r2SCAN run on PtB (P-3m1), (10-10) surface, 13.3 Å film finished: mean distance to the nearest neighbour = 2.037 Å, distance between the film's outermost nuclei = 11.28 Å, shortest distance between two atoms = 1.891 Å
HSE06 run on TiRh2Si (I4/mmm) finished: computed band gap = 0.00 eV
HSE06 run on Cs2HgF5 (#123), neutral vacancy on the fluorine sublattice (5-fold site), 32-atom cell finished: density of states within about 0.4 eV of the Fermi level = 0.346 states/eV per atom
MS-PBEl run on diplatinum silicide (Pt2Si) (#157) finished: density of states within about 0.4 eV of the Fermi level = 0.213 states/eV per atom
r2SCAN run on TiRh2Ni (#123), palladium incorporated on the nickel sublattice, 1 in 8 finished: substitution energy = 0.00 eV
PBEsol run on VCr7C4O4 (Cm) (remark: doubtful: the cells may be in different spin or electronic states, so their differences needn't come from the stated change) finished: volume = 8.9 Å³/atom
LDA run on Ga8As3Sb5 (#38), neutral vacancy on the gallium sublattice (site 2 of 6), 32-atom cell, from the pure elements (remark: doubtful: it includes the strain energy of another functional's geometry) finished: formation energy = 2.53 eV
r2SCAN run on Ag6InSn (#187), neutral interstitial tin, 24-atom cell, from the pure elements (remark: doubtful) finished: formation energy = 2.95 eV
r2SCAN run on D019 Fe3Ga (10-10) surface, 8.8 Å film (remark: doubtful: it includes the strain energy of another functional's geometry) finished: surface energy = 1.79 J/m2
PBEsol+DMFT run on Mo2V2S5Te3 (#8), selenium incorporated on the tellurium sublattice (site 3 of 3), 1 in 6 finished: largest lasting moment of a d shell in the paramagnet = 0.392 μB, largest instantaneous moment of a d shell = 1.898 μB
r2SCAN run on Al2C (11-20) surface (#194), 9.3 Å film (remark: doubtful: the gap is so narrow that the bands may be crossed or inverted) finished: computed smallest direct gap = 0.186 eV
r2SCAN+rVV10 run on MgNiO3 (100) surface (#62), 7.7 Å film (remark: doubtful: the gap is so narrow that the bands may be crossed or inverted) finished: computed smallest direct gap = 0.137 eV
PBEsol+D3(BJ) run on AlB3P2As2 (#156) finished: density of states within about 0.4 eV of the Fermi level = 0.153 states/eV per atom
HSE06 run on MgLi2SiSe3S (#8) finished: electron effective mass = 0.27 m_e
PBEsol+D3 run on CdHg5O6 (#2) finished: electron effective mass = 1.01 m_e
MACE-MPA-0 (machine-learned potential) run on Ir3Co4 (#2) finished: bulk modulus = 270 GPa